Simulation summary

| formula | space group | case | method | ΔEf [eV] |
|---|---|---|---|---|
| Ba4BiSe2 | I41/amd | neutral Bi vacancy, 28-atom cell, from the pure elements | PET-MAD-S 1.6 (machine-learned potential) | 3.25 |
| FePSe | P21/c | neutral Fe vacancy, 48-atom cell, from the pure elements | SevenNet-l3i5 (machine-learned potential) | 2.14 |
| Y4ZnSe3 | I4/mmm | neutral Zn vacancy, 32-atom cell, from the pure elements | MACE-MPA-0 (machine-learned potential) | 1.06 |
| HgAl2SeTe3 | P1, No. 1 | neutral selenium-on-tellurium antisite defect (site 1 of 3), 35-atom supercell, referenced to the pure elements | HSE06 hybrid DFT | -0.48 |